Simulation summary

## Pb$_{7}$Se$_{4}$Te$_{3}$ [Cm], neutral Se-on-Pb antisite defect (SePb) (site 2 of 7), 42-atom cell, chemical potentials of the pure elements
r2SCAN results
E$_{f}$: 2.46 eV

## FePO$_{4}$ [P$\bar{1}$], neutral Li interstitial (Li$_{\mathrm{i}}$), 36-atom cell, chemical potentials of the pure elements
PBEsol results
E$_{f}$: -2.51 eV

## YCuZnAl$_{2}$ [I4mm], neutral vacancy on the Zn sublattice (VZn), 25-atom cell, chemical potentials of the pure elements
TM results
remark: doubtful: it includes the strain energy of another functional's geometry
E$_{f}$: 1.59 eV

## GeS [Amm2], neutral vacancy on the Ge sublattice (VGe) (4-fold site), 24-site supercell, μ_Ge at the Ge-rich limit
rVV10 results
E$_{f}$: 1.52 eV

## PbSnSTe [P$\bar{1}$], neutral S-on-Sn antisite defect (SSn), 32-atom cell, chemical potentials of the pure elements
r²SCAN+SOC results
remark: doubtful: it includes the strain energy of another functional's geometry
E$_{f}$: 1.32 eV

## TlHgInCl$_{6}$ [P312], neutral Li interstitial (Li$_{\mathrm{i}}$), 27-atom cell, chemical potentials of the pure elements
AM05 results
remark: doubtful: it includes the strain energy of another functional's geometry
E$_{f}$: -1.30 eV

## YSc$_{3}$In$_{2}$N$_{6}$ [P2/m], neutral vacancy on the Sc sublattice (VSc) (site 1 of 2), 24-atom cell, chemical potentials of the pure elements
SevenNet-0 (machine-learned potential) results
E$_{f}$: 7.79 eV

## Ba$_{2}$CuO$_{2}$F$_{2}$ [I4/mmm], neutral vacancy on the Ba sublattice (VBa), 35-atom cell, chemical potentials of the pure elements
r²SCAN+SOC results
remark: doubtful: it includes the strain energy of another functional's geometry
E$_{f}$: 6.60 eV

## ordered In$_{0.5}$Ga$_{0.5}$P$_{0.375}$As$_{0.625}$ [P3m1], neutral Ga self-interstitial (Ga$_{\mathrm{i}}$), 48-atom cell, chemical potentials of the pure elements
MACE-MPA-0 (machine-learned potential) results
E$_{f}$: 1.49 eV

## MgPb$_{2}$S$_{2}$Se [I4/mmm], neutral vacancy on the Pb sublattice (VPb), 30-atom cell, chemical potentials of the pure elements
PET-OMat-S (machine-learned potential) results
E$_{f}$: 2.03 eV

## Hf$_{2}$VS$_{4}$Se$_{2}$ [P$\bar{3}$m1], neutral vacancy on the vanadium sublattice (v$_{\mathrm{V}}$), 36-atom cell, chemical potentials of the pure elements
r²SCAN+D3(BJ) results
E$_{f}$: 4.50 eV

## ordered HgS$_{0.25}$Se$_{0.5}$Te$_{0.25}$ [I$\bar{4}$2m], neutral vacancy on the S sublattice (VS), 32-atom cell, chemical potentials of the pure elements
r2SCAN results
E$_{f}$: 2.02 eV